At the r2SCAN+rVV10 level, the band of the antisymmetric C-H stretch of CH3 bonded to N (the higher in wavenumber of 2 such; one mode per cell) at the reacting site after the step O-Hf(C5H5)(NMe2)2* → O-HfH(C5H5)(NMe2)* + MeN=CH2 (earlier: HfCp(NMe2)3 binds at O-H and loses NMe2 as HNMe2) on α-cristobalite SiO2(101) with 4.9 single silanols per nm² (1.6 nm² cell) (remark: the product may have lower forms) shows an average bond length for the stretching mode of 1.091 angstrom and a bond-projected interatomic force constant in Cartesian coordinates of 30.1 eV/Å².
According to r2SCAN+rVV10, the band of the symmetric Mo-O stretch of O bonded to Mo (one mode per cell) at the reacting site after the step Si-H* + MoO2Cl2 → Si-MoO2Cl* + HCl on 2×1-reconstructed (100) face of silicon with one hydrogen atom chemisorbed on every dimer atom (A_cell = 1.2 nm²) (remark: the product may have lower forms) has an average bond length for the stretching mode of 1.686 angstrom and a bond-projected interatomic force constant in Cartesian coordinates of 49.2 eV/Å².